{"compound": "free-standing (001) slab of monoclinic (P21/c) Hf0.5Zr0.5O2 with 6 cation layers", "system": "2×1 cell with Hf and Zr in alternating planes, unpassivated surfaces, 2 In replacing Hf and 1 O vacancy per 53-Å² cell, dopants in the outer cation layer at the side with the lower vacuum level before doping", "method": "r2SCAN on r2SCAN+rVV10 geometries", "remark": "not checked against measurements", "solution energy per indium atom from bixbyite In2O3, releasing monoclinic HfO2 [eV per In]": 0.043, "change with doping in E_vac(high) − E_vac(low), with high and low denoting the faces as ranked before doping [eV]": 0.06}
{"compound": "a free-standing (-111) film of 6 cation layers cut from monoclinic (P21/c) ZrO2", "system": "bare, doped with 2 In for Zr and 1 O vacancy per 44 Å² cell, dopants in the second cation layer", "method": "r2SCAN+rVV10", "remark": "not checked against measurements; includes a move of the O vacancy to the surface", "solution energy per indium atom from bixbyite In2O3, releasing monoclinic ZrO2 [eV per In]": 0.707, "E_vac offset change vs. undoped film (dopant-side face − far face) [eV]": -0.72}